Relaxed structures from a DFT study of the gas-phase ligand exchange Ni(acac)2 + AlH(CH3)2 → NiH(acac) + Al(acac)(CH3)2; acac: acetylacetonate

They can include metastable forms and fragments. Learned potentials proposed many of the starting structures.

The products' complex (1 Al, 12 C, 21 H, 1 Ni and 4 O atoms, triplet), relaxed in ωB97X-D3(BJ):
39
pbc="F F F"
Ni 0.542 -0.448 -1.053
C -1.301 3.449 -0.252
H -1.681 4.245 -0.904
H -0.395 3.804 0.263
H -2.054 3.222 0.52
C -0.974 2.197 -1.017
O -0.554 1.189 -0.289
C -1.126 2.125 -2.377
H -1.508 3.015 -2.879
C -0.889 0.964 -3.209
C -1.284 1.089 -4.664
H -0.651 1.852 -5.145
H -1.146 0.127 -5.173
H -2.329 1.422 -4.756
O -0.392 -0.111 -2.834
C 1.06 -1.625 3.145
H 1.469 -2.522 3.626
H 0.079 -1.39 3.589
H 1.727 -0.772 3.343
C 0.907 -1.798 1.66
O 0.39 -0.772 1.026
C 1.27 -2.961 1.03
H 1.669 -3.758 1.658
C 1.122 -3.26 -0.378
C 1.465 -4.67 -0.805
H 2.546 -4.834 -0.667
H 0.937 -5.406 -0.18
H 1.208 -4.815 -1.862
O 0.745 -2.465 -1.256
Al -0.208 0.909 1.503
C -1.887 0.771 2.505
H -2.596 0.068 2.034
H -2.402 1.744 2.586
H -1.726 0.425 3.541
C 1.264 2.035 2.123
H 0.964 3.091 2.246
H 1.655 1.714 3.104
H 2.104 2.01 1.408
H 1.979 0.144 -1.212

An intermediate (1 Al, 12 C, 21 H, 1 Ni and 4 O atoms, triplet), relaxed in ωB97X-D3(BJ):
39
pbc="F F F"
Ni -0.226 1.016 -0.146
C -4.104 2.482 0.6
H -4.994 2.019 1.047
H -3.814 3.366 1.19
H -4.344 2.832 -0.416
C -2.928 1.536 0.525
O -1.873 2.029 0.024
C -3.083 0.215 0.998
H -4.056 -0.051 1.412
C -2.105 -0.797 0.965
C -2.448 -2.168 1.503
H -1.765 -2.402 2.334
H -2.273 -2.916 0.715
H -3.486 -2.239 1.853
O -0.921 -0.683 0.517
C -0.512 -0.662 -4.109
H -1.339 0.01 -4.372
H 0.267 -0.629 -4.886
H -0.886 -1.698 -4.059
C 0.059 -0.278 -2.764
O -0.532 0.609 -2.116
C 1.242 -0.984 -2.334
H 1.595 -1.794 -2.974
C 1.98 -0.693 -1.215
C 3.208 -1.469 -0.838
H 3.035 -1.958 0.134
H 3.462 -2.23 -1.586
H 4.055 -0.777 -0.714
O 1.677 0.297 -0.41
Al 2 0.828 1.351
C 3.451 2.142 1.361
H 4.431 1.665 1.181
H 3.526 2.658 2.335
H 3.318 2.92 0.591
C 1.983 -0.717 2.553
H 2.963 -1.222 2.62
H 1.716 -0.413 3.58
H 1.235 -1.461 2.23
H 0.486 1.615 1.318

The reactants' complex (1 Al, 12 C, 21 H, 1 Ni and 4 O atoms, triplet), relaxed in ωB97X-D3(BJ):
39
pbc="F F F"
Ni 0.012 0.692 -0.059
C -3.284 -1.829 0.648
H -4.361 -1.631 0.717
H -3.096 -2.585 -0.13
H -2.925 -2.247 1.602
C -2.48 -0.589 0.33
O -1.229 -0.776 0.224
C -3.152 0.641 0.179
H -4.235 0.632 0.298
C -2.555 1.876 -0.152
C -3.436 3.09 -0.338
H -3.288 3.483 -1.355
H -3.114 3.874 0.365
H -4.5 2.871 -0.181
O -1.314 2.082 -0.315
C 0.679 -0.715 -4.06
H 0.303 0.211 -4.515
H 1.604 -1.042 -4.555
H -0.078 -1.505 -4.201
C 0.879 -0.514 -2.576
O 0.264 0.433 -2.041
C 1.744 -1.438 -1.893
H 2.172 -2.25 -2.481
C 2.112 -1.348 -0.572
C 3.054 -2.322 0.068
H 2.553 -2.791 0.93
H 3.387 -3.097 -0.634
H 3.93 -1.778 0.457
O 1.683 -0.39 0.212
Al 1.742 0.002 2.043
C 3.5 0.798 2.407
H 3.561 1.191 3.437
H 3.722 1.641 1.729
H 4.325 0.071 2.302
C 0.29 1.426 2.14
H 0.536 1.47 3.222
H 0.473 2.452 1.782
H -0.796 1.243 2.143
H 1.319 -1.332 2.82

The products' complex (1 Al, 12 C, 21 H, 1 Ni and 4 O atoms, triplet), relaxed in ωB97X-D3(BJ):
39
pbc="F F F"
Ni 0.79 0.03 -0.989
C 1.488 4.041 -2.46
H 1.388 4.973 -1.884
H 0.973 4.189 -3.423
H 2.546 3.819 -2.647
C 0.839 2.884 -1.732
O 1.5 1.839 -1.601
C -0.51 3.099 -1.256
H -0.97 4.055 -1.509
C -1.244 2.245 -0.472
C -2.624 2.603 0.005
H -3.34 1.855 -0.369
H -2.651 2.568 1.106
H -2.934 3.599 -0.332
O -0.797 1.079 -0.073
C 4.158 -2.649 -0.534
H 4.583 -2.996 0.419
H 4.832 -1.926 -1.012
H 4.047 -3.529 -1.188
C 2.798 -2.022 -0.32
O 2.595 -0.898 -0.811
C 1.844 -2.799 0.441
H 2.163 -3.797 0.748
C 0.606 -2.386 0.862
C -0.278 -3.271 1.695
H -1.22 -3.452 1.154
H 0.197 -4.233 1.924
H -0.529 -2.758 2.637
O 0.116 -1.201 0.588
Al -1.459 -0.307 0.952
C -1.521 0.216 2.839
H -0.584 0.699 3.167
H -1.69 -0.649 3.504
H -2.342 0.924 3.047
C -2.98 -1.172 0.08
H -3.888 -0.544 0.096
H -2.751 -1.395 -0.977
H -3.258 -2.123 0.566
H 0.108 -0.607 -2.243

An intermediate (1 Al, 12 C, 21 H, 1 Ni and 4 O atoms, triplet), relaxed in ωB97X-D3(BJ):
39
pbc="F F F"
Ni -0.271 -0.866 0.517
C -4.236 -1.483 1.799
H -5.124 -0.836 1.787
H -4.448 -2.409 1.242
H -4.005 -1.771 2.836
C -3.02 -0.818 1.194
O -1.969 -1.526 1.187
C -3.138 0.497 0.695
H -4.113 0.975 0.787
C -2.12 1.238 0.066
C -2.428 2.632 -0.433
H -2.191 2.689 -1.506
H -1.768 3.346 0.085
H -3.475 2.92 -0.271
O -0.926 0.852 -0.138
C -0.246 -2.19 -3.586
H -0.716 -1.384 -4.173
H 0.587 -2.593 -4.179
H -0.994 -2.97 -3.394
C 0.238 -1.608 -2.278
O -0.436 -1.848 -1.257
C 1.432 -0.799 -2.324
H 1.869 -0.615 -3.307
C 2.082 -0.278 -1.234
C 3.327 0.551 -1.361
H 4.125 0.109 -0.743
H 3.669 0.629 -2.401
H 3.124 1.559 -0.967
O 1.675 -0.486 -0.006
Al 1.87 0.261 1.694
C 1.858 2.216 1.592
H 1.16 2.567 0.812
H 2.855 2.641 1.378
H 1.526 2.659 2.547
C 3.255 -0.725 2.664
H 4.264 -0.48 2.287
H 3.253 -0.478 3.74
H 3.13 -1.818 2.581
H 0.324 -0.359 2.067

The reactants' complex (1 Al, 12 C, 21 H, 1 Ni and 4 O atoms, triplet), relaxed in ωB97X-D3(BJ):
39
pbc="F F F"
Ni 0.166 0.259 0.89
C -3.294 1.877 2.661
H -3.434 1.146 3.471
H -2.814 2.765 3.101
H -4.272 2.156 2.246
C -2.368 1.284 1.624
O -1.222 0.953 2.054
C -2.826 1.142 0.297
H -3.836 1.49 0.082
C -2.113 0.548 -0.763
C -2.771 0.436 -2.119
H -2.157 0.977 -2.855
H -2.786 -0.622 -2.422
H -3.794 0.836 -2.13
O -0.935 0.077 -0.702
C 0.024 -3.969 1.658
H -0.529 -3.829 2.596
H -0.661 -4.391 0.905
H 0.848 -4.684 1.8
C 0.524 -2.637 1.152
O -0.029 -1.612 1.603
C 1.581 -2.655 0.176
H 1.938 -3.631 -0.155
C 2.202 -1.544 -0.34
C 3.317 -1.636 -1.338
H 2.993 -1.166 -2.279
H 3.612 -2.675 -1.532
H 4.184 -1.065 -0.969
O 1.874 -0.327 0.015
Al 2.28 1.418 -0.54
C 0.942 2.447 0.599
H 1.022 2.526 1.696
H -0.106 2.621 0.309
H 1.463 3.355 0.231
C 1.873 1.577 -2.454
H 2.669 1.181 -3.109
H 0.938 1.044 -2.698
H 1.728 2.633 -2.743
H 3.769 1.697 -0.018
